DFT results

| Compound | Symmetry | Functional | Result |
|---|---|---|---|
| Cs$_3$K(SO$_4$)Te | P2$_1$/m | HSE | E$_{form}$ -1.69 eV atom⁻¹ |
| LiBaTeF | P4/nmm | the study of doping limits (r2SCAN, against HSE06's band edges) | n-type doping limit below the conduction band minimum -0.05 eV |
| K$_2$NaAlAs$_2$ | Ibam | r2SCAN+rVV10 | net magnetic moment μ 0.00 μB/atom |
| Ba$_{12}$MoSn$_4$P$_{10}$Cl | P1 | HSE | calculated bandgap energy 0.82 eV |